Calculated properties

With VASP (RPBE), we obtain for Rh-covered Ir(111) a d-band centre of -1.82 eV, a lowest exchange energy with the second layer of -0.02 eV, a height of OH above the scaling line of -0.07 eV and an overpotential of oxygen reduction of 1.25 V.
Calculations on the Pd/Ir(111) slab with an applied strain of −0.8% with RPBE yield a d-band centre of -2.27 eV, a lowest exchange energy with the second layer of 0.80 eV and a height of OH above the scaling line of 0.05 eV.
With VASP (RPBE), we obtain for strained Pt/Os(0001) (−2%) at T = 285 °C a d-band centre of -2.60 eV, a lowest exchange energy with the second layer of 0.64 eV, a CO adsorption energy of -1.14 eV and a M-CO stretch of atop CO of 480 cm⁻¹.
With VASP (RPBE), we obtain for the Pt3Ag/Pt(111) surface a d-band centre of -1.94 eV, a lowest exchange energy with the second layer of 0.05 eV and an overpotential of oxygen reduction of 0.813 V.
With VASP (RPBE), we obtain for the Pt3Ag/Ir(111) system at a strain of +2% and a temperature of 180 °C a d-band centre of -2.21 eV, a lowest exchange energy with the second layer of 0.88 eV, a C-O stretch of atop CO of 2060 cm⁻¹ and a CO coverage of 0.24 ML.
Calculations on Rh3Pt/Rh(111) under +1% strain with VASP (RPBE) yield a d-band centre of -1.72 eV, a lowest exchange energy with the second layer of 0.37 eV, a height of OH above the scaling line of 0.02 eV and an overpotential of oxygen reduction of 1.13 V.
Calculations on Pd3Rh/Rh/Pt(111) (ε = +2%) with RPBE yield a d-band centre of -1.97 eV.
With our DFT code (PBE), we obtain for Au3Pd/Ir(111) at +0.8% strain, 90 °C a d-band centre of -3.61 eV, a lowest exchange energy with the second layer of 0.83 eV, a M-CO stretch of atop CO of 414 cm⁻¹ and a CO coverage of 0.25 ML.
With VASP (RPBE), we obtain for Pt3Sn/Pt(111) at −2% strain, 110 °C a d-band centre of -2.14 eV, a lowest exchange energy with the second layer of 0.38 eV, a M-CO stretch of atop CO of 487 cm⁻¹, a desorption temperature of 339 K and a CO coverage of 0.25 ML.
With our DFT code (PBE), we obtain for strained Pt/Rh(111) (−2%) at T = 150 °C a d-band centre of -2.78 eV, a lowest exchange energy with the second layer of 0.26 eV, a M-CO stretch of atop CO of 505 cm⁻¹, a desorption temperature of 354 K and a CO coverage of 0.25 ML.
With our DFT code (PBE), we obtain for Au/Ag(111) at +1% strain a d-band centre of -3.41 eV, a lowest exchange energy with the second layer of -0.02 eV, a height of OH above the scaling line of 0.12 eV and an overpotential of oxygen reduction of 0.711 V.
With RPBE, we obtain for the Pd3Ag/Ag/Pd(111) heterostructure subjected to −2% strain at T = 0 °C a d-band centre of -1.78 eV, a lowest exchange energy with the second layer of -0.12 eV and a CO adsorption energy of -1.33 eV.
With our DFT code (PBE), we obtain for Rh3Au/Ir(111) at +1.5% strain, 200 °C a d-band centre of -1.84 eV, a lowest exchange energy with the second layer of 0.24 eV, a C-O stretch of atop CO of 2028 cm⁻¹, a desorption temperature of 533 K and a CO coverage of 0.50 ML.
With our DFT code (PBE), we obtain for Rh/Ni/Ru(0001) at −2% strain, 190 °C a d-band centre of -1.79 eV, a lowest exchange energy with the second layer of -0.11 eV, a CO adsorption energy of -1.95 eV and a C-O stretch of atop CO of 2035 cm⁻¹.
Calculations on the Rh-terminated Rh/Ir bilayer on Ru(0001) at 190 °C and an imposed strain ε = −0.2% with VASP (RPBE) yield a d-band centre of -1.72 eV, a lowest exchange energy with the second layer of 0.09 eV, a CO adsorption energy of -1.70 eV and a C-O stretch of atop CO of 2042 cm⁻¹.
Calculations on the Pt3Sn/Re/Pt(111) heterostructure subjected to +2% strain at T = 50 °C with our DFT code (PBE) yield a d-band centre of -2.89 eV, a lowest exchange energy with the second layer of 0.49 eV, a CO adsorption energy of -1.19 eV, a M-CO stretch of atop CO of 437 cm⁻¹ and a C-O stretch of atop CO of 2047 cm⁻¹.